Task: estimate the PET-OMat-S+D3(BJ) (machine-learned potential) result for AlGa5N6 (space group P-6m2, no. 187).
Answer: heat of formation -0.3 eV per atom

Task: estimate the r²SCAN result for Ga2AlSbAs2 (space group P3m1, no. 156) (remark: doubtful: it includes the strain energy of another functional's geometry).
Answer: heat of formation -0.4 eV per atom

Q: What does revTPSS give for MgZnAsF (space group P-6m2, no. 187) (remark: doubtful: it includes the strain energy of another functional's geometry)?
A: The heat of formation is -1.2 eV per atom.

Task: estimate the r²SCAN result for kesterite Cu2HgSnS4.
Answer: heat of formation -0.4 eV per atom

Task: estimate the MACE-MPA-0 (machine-learned potential) result for TaWS4 (space group P-3m1, no. 164) (remark: doubtful: it includes the strain energy of another functional's geometry).
Answer: heat of formation -0.9 eV per atom

Task: estimate the rSCAN result for GaAl4As4P (space group R3m, no. 160) (remark: doubtful: it includes the strain energy of another functional's geometry).
Answer: heat of formation -0.6 eV per atom

Task: estimate the GGA-PBE result for TiWO5 (space group Amm2, no. 38).
Answer: heat of formation -2.4 eV per atom

Task: estimate the PET-OMat-S (machine-learned potential) result for Ag2NiGeTe4 (space group I-42m).
Answer: heat of formation 0.1 eV per atom

Q: What does GGA-PBE give for Fe9Pt2Pd (space group P4/mmm, no. 123)?
A: The heat of formation is 0.0 eV per atom.

Task: estimate the GGA-PBEsol result for Co3Ni2Si10 (space group Immm, no. 71).
Answer: heat of formation -0.5 eV per atom

Q: What does MACE-MPA-0 (machine-learned potential) give for MgCd2ZnO4 (space group P3m1, no. 156)?
A: The heat of formation is -1.6 eV per atom.

Q: What does PET-OMat-S (machine-learned potential) give for half-Heusler ZrCoBi?
A: The heat of formation is -0.4 eV per atom.